When interstitial O atom in the vicinity of the a-Al₂O₃/a-In₃GaZn₂O₈ interface (site in a-Al₂O₃ at 1.5 Å from interface no. 2, bound to 2 O in the +2 state and to 2 Al plus 1 Ga in the -2 state) is calculated with hybrid DFT (HSE06) (remark: one site in one model; the glass itself may hold the carrier; not converged with the cell's size; its depth differs with its charge; this method missed its lab check), the thermodynamic charge-state transition energy (+2/+1) measured from the valence band top of amorphous In₃GaZn₂O₈ is 0.42 eV, the E_C − E_t (+2/+1, a-In₃GaZn₂O₈) is 1.84 eV, the thermodynamic charge-state transition energy (+2/+1) measured from the valence band top of amorphous Al₂O₃ is 0.86 eV and the E_C − E_t (+2/+1, a-Al₂O₃) is 4.58 eV.
When substitutional titanium (Ti_In) near the interface in an amorphous HfO₂-on-In₃GaZn₂O₈ stack, both layers amorphous (distance to interface 2 = 0.9 Å, in a-In₃GaZn₂O₈, O coordination number 6) is calculated with HISS (remark: one site in one model; one charge is only metastable; the glass itself may hold the carrier), the thermodynamic charge-state transition energy (+1/0) measured from the valence band top of amorphous In₃GaZn₂O₈ is 3.31 eV.